Computed values

amorphous In0.64Si0.2Zn0.16O1.52; r2SCAN+rVV10 (remark: a learned potential made the glass); mean Z*_In 3.24 e; mean Z*_O -2.01 e; mean Z*_Si 3.21 e; mean Z*_Zn 2.13 e
amorphous Ta0.58Ge0.25Zn0.09Al0.08O2.16; r2SCAN+rVV10 (remark: a learned potential made the glass); mean Z*_Al 3.21 e; mean Z*_Ge 3.76 e; mean Z*_O -2.20 e; mean Z*_Ta 5.80 e; mean Z*_Zn 2.38 e